We ran ωB97M-V without VV10//ωB97X-D3(BJ) on gaseous Te(SiH3)Cl (name: chloro(silyl)tellurium) and found that its total dipole moment is 2.05 D.
When gaseous RuH(NHSi(NH2)3)(C2H5)Cp(CO) is calculated with ωB97X-D3(BJ) (remark: a species has a lower, rearranged form), the permanent dipole moment is 2.71 D.
When gaseous Al(CH3CH(CH2)CH3)2(EtCp) is calculated with PBE0-D3(BJ), the permanent electric dipole moment is 1.15 D, the HOMO energy is -5.85 eV, the calculated HOMO-LUMO gap is 5.57 eV, the zero-point energy is 1005.0 kJ mol⁻¹ and the S⦵ at 298 K is 605 J/(mol K).
When gaseous AlCl(NH3) (name: amminechloroaluminium) is calculated with ωB97M-V without VV10//ωB97X-D3(BJ), the total dipole moment is 5.07 D.
When gaseous TiH(CH3CH(CH3)O)3 is calculated with ωB97X-D3(BJ), the permanent dipole moment is 3.46 D.
When gaseous Ru(cyclo[C(CHCH3)CHCHCHCHCH])(CH2CHCHCH2) is calculated with ωB97X-D3(BJ), the permanent dipole moment is 1.99 D.
When the isolated neutral Ar–Ca diatomic system (lowest electronic state found, positive if the Ca end is positive) is calculated with scalar-relativistic r2SCAN, the dipole moment at a separation of 0.5 Å is 1.27 D, the dipole moment at a separation of 0.6 Å is 0.98 D, the dipole moment at a separation of 0.7 Å is 0.62 D, the dipole moment at a separation of 0.8 Å is 0.63 D, the dipole moment at a separation of 0.9 Å is 0.62 D and the dipole moment at a separation of 1 Å is 0.57 D.
When gaseous HfHCl3 (name: trichlorohydridohafnium) is calculated with ωB97M-V without VV10//ωB97X-D3(BJ), the total dipole moment is 0.15 D.
When the isolated neutral Sc–Sn diatomic system (lowest electronic state found, positive if the Sn end is positive) is calculated with scalar-relativistic r2SCAN, the dipole moment at a separation of 2 Å is -3.44 D, the dipole moment at a separation of 2.2 Å is -4.48 D and the dipole moment at a separation of 2.4 Å is -3.32 D.
We ran scalar-relativistic r2SCAN on the isolated neutral Sc–Mn diatomic system (lowest electronic state found, positive if the Mn end is positive) and found that its dipole moment at a separation of 0.5 Å is 2.97 D, its dipole moment at a separation of 0.6 Å is -3.90 D, its dipole moment at a separation of 0.7 Å is -4.29 D, its dipole moment at a separation of 0.8 Å is -0.40 D, its dipole moment at a separation of 0.9 Å is 1.13 D and its dipole moment at a separation of 1 Å is 0.95 D.
When gaseous NbF5 is calculated with ωB97X-D3(BJ), the permanent dipole moment is 0.01 D.
When gaseous SeMe(NCO) is calculated with PBE0-D3(BJ), the permanent dipole moment is 3.17 D, the HOMO level is -6.46 eV, the calculated HOMO–LUMO gap is 5.01 eV, the ZPE is 132.7 kJ mol⁻¹, the standard absolute molar entropy, 298 K is 339 J/(mol K) and the harmonic IR peak position of the most intense band is 2343 cm-1.
When an isolated pair of neutral S and Kr atoms (lowest electronic state found, positive if the Kr end is positive) is calculated with scalar-relativistic r2SCAN, the dipole moment at a separation of 3 Å is 0.66 D and the dipole moment at a separation of 3.25 Å is 0.40 D.
We ran ωB97M-V without VV10//ωB97X-D3(BJ) on gaseous HfEtCl (name: chloro(ethyl)hafnium) (remark: the spin-orbit correction may lower a closed shell slightly too much) and found that its total dipole moment is 2.37 D.
When the isolated neutral Mn–Y diatomic system (lowest electronic state found, positive if the Y end is positive) is calculated with scalar-relativistic r2SCAN, the dipole moment at a separation of 0.6 Å is -2.97 D, the dipole moment at a separation of 0.7 Å is -2.61 D, the dipole moment at a separation of 0.8 Å is 0.72 D, the dipole moment at a separation of 0.9 Å is 0.26 D, the dipole moment at a separation of 1 Å is 0.02 D and the dipole moment at a separation of 1.1 Å is 0.03 D.
When the isolated neutral Zn–Ir diatomic system (lowest electronic state found, positive if the Ir end is positive) is calculated with scalar-relativistic r2SCAN, the dipole moment at a separation of 1.4 Å is 0.63 D, the dipole moment at a separation of 1.5 Å is 0.25 D, the dipole moment at a separation of 1.6 Å is -0.44 D, the dipole moment at a separation of 1.8 Å is -0.76 D, the dipole moment at a separation of 2 Å is 0.06 D and the dipole moment at a separation of 2.2 Å is -0.23 D.